{"compound": "tetragonal Mg2ZrSnO6", "space_group": "I4/m", "method": "GGA-PBEsol", "remark": "without LO-TO splitting", "highest phonon wavenumber at q = 0 (without LO–TO splitting) [cm⁻¹]": 881}